| formula | symmetry | system | measured | method | remark | surface energy [J m⁻²] |
|---|---|---|---|---|---|---|
| titanium tantalum aluminum carbide TiTaAlC | P3̄m1, trigonal | (101̄0) surface plane, 8.0 Å slab | - | DFT-PBE | - | 2.75 |
| potassium rhodium fluoride K₂RhF₆ | P3̄m1, trigonal | (101̄0) surface plane, 4.9 Å slab | - | SevenNet-l3i5 (machine-learned potential) | - | 0.22 |
| Nb3Au2 | I4/mmm | (001) surface, 7.6 Å film | - | DFT (LDA) | doubtful: it includes the strain energy of another functional's geometry | 1.96 |
| intermetallic Nb₂WMo₂(0001) surface | R3̄m, rhombohedral | 9.2 Å slab | - | DFT-r2SCAN | doubtful: it includes the strain energy of another functional's geometry | 3.47 |
| Mg3P2 | P-3m1 | (11-20) surface, 12.4 Å film | - | PBEsol+D3 | doubtful: it includes the strain energy of another functional's geometry | 1.24 |
| GaSb-I(110) surface | - | 10.7 Å slab | - | SevenNet-0+D3(BJ) (machine-learned potential) | - | 0.59 |
| cobalt nickel silicide Co₃Ni₂Si₁₀ | C2/m, monoclinic | (100) surface plane, 10.8 Å slab | - | DFT (LDA) | - | 2.22 |
| Al₄PAs₂Sb(010) surface | Cm, monoclinic | 10.2 Å slab | - | DFT-PBEsol | - | 0.74 |
| niobium phosphide NbP | I4₁md, tetragonal | (110) surface plane, 5.9 Å slab | - | vdW-DF-C09 | doubtful: it includes the strain energy of another functional's geometry | 2.68 |
| L12 Ni₃Fe(111) surface | - | 6.0 Å slab | - | CHGNet 0.3.0 (machine-learned potential) | - | 1.37 |
| LaSO | Cmce | (110) surface, 10.7 Å film | - | DFT-PBEsol | - | 0.97 |
| intermetallic CoNi₄(001) surface | C2/m, monoclinic | 10.5 Å slab | - | DFT-PBEsol | - | 2.74 |
| Pd | Fm-3m | (111) surface, 15.7 Å film | Pd (fcc, Fm-3m): mean surface energy 2.1 J/m² | DFT-PBEsol | - | 1.69 |
| WMoGeSi3 | P4mm | (110) surface, 4.6 Å film | - | DFT-PBEsol | - | 2.23 |
| corundum-type Ti₂O₃(101̄1) surface | - | 8.3 Å slab | - | MACE-MPA-0 (machine-learned potential) | - | 1.23 |
| TiMoNH | R3m | (11-20) surface, 5.9 Å film | - | DFT (LDA) | doubtful: it includes the strain energy of another functional's geometry | 2.85 |
| hafnium nickel silicide HfNi₂Si₂ | I4/mmm, tetragonal | (100) surface plane, 5.6 Å slab | - | DFT-PBE | - | 2.35 |
| lanthanum iron phosphide LaFe₂P₂ | I4/mmm, tetragonal | (101) surface plane, 7.1 Å slab | - | DFT-PBE | doubtful | 1.64 |
| vanadium antimonide VSb₂ | I4/mcm, tetragonal | (101) surface plane, 4.2 Å slab | - | DFT (LDA) | doubtful: it includes the strain energy of another functional's geometry | 0.99 |
| Al₆As₅P(101̄0) surface | P31m, trigonal | 12.0 Å slab | - | PET-MAD-S 1.6 (machine-learned potential) | - | 0.78 |
| Cu2GaBSe4 | I-4 | (100) surface, 13.3 Å film | - | DFT-PBEsol | doubtful: it includes the strain energy of another functional's geometry | 1.04 |
| MgAu2TiGe2 | R3m | (11-20) surface, 6.4 Å film | - | DFT-PBE | doubtful: it includes the strain energy of another functional's geometry | 1.08 |
| K2PdCl6 | Fm-3m | (111) surface, 5.7 Å film | - | DFT-PBE | - | 0.06 |
| L10 AgAu(110) surface | P4/mmm, tetragonal | 10.3 Å slab | - | PET-OMat-S (machine-learned potential) | - | 0.84 |
| intermetallic WMo₃(110) surface | P4/mmm, tetragonal | 4.4 Å slab | - | DFT-PBEsol | - | 3.10 |
| SiO₂(010) surface | Pna2₁, orthorhombic | 10.7 Å slab | SiO2 (amorphous): mean surface energy 0.259 J/m² (296 K, surface enthalpy, dried precipitated silica gel, heat of solution calorimetry) | DFT-r2SCAN | - | 2.16 |
| tantalum niobium phosphide TaNbP₂ | Pc, monoclinic | (010) surface plane, 4.7 Å slab | - | DFT-PBEsol | - | 2.32 |
| titanium tantalum carbide TiTaC₂ | P4/mmm, tetragonal | (110) surface plane, 11.0 Å slab | - | DFT-r2SCAN | - | 1.71 |
| ScZnAlO4 | R3m | (11-20) surface, 8.0 Å film | - | DFT-r2SCAN | - | 1.34 |
| NbVN2 | P3m1 | (11-20) surface, 6.1 Å film | - | PET-OMat-S (machine-learned potential) | - | 1.28 |
| vanadium tungsten silicide VWSi₄ | C2/m, monoclinic | (100) surface plane, 7.9 Å slab | - | DFT-PBE | - | 2.25 |
| half-Heusler NiMnSb(110) surface | - | 10.3 Å slab | - | DFT (LDA) | doubtful: it includes the strain energy of another functional's geometry | 1.73 |